## (110)-oriented NdP₃O₉ surface (C222₁, No. 20), terminated by NdO over 2 O, from the bulk band edges
r2SCAN results
remark: 4f levels left out
ionization potential: 6.9 eV

## (001)-oriented stannite CuZn₂InS₄ surface (I4̄2m, No. 121), terminated by a half layer of Zn over 2 S, from the bulk band edges
r2SCAN results
ionization potential: 5.0 eV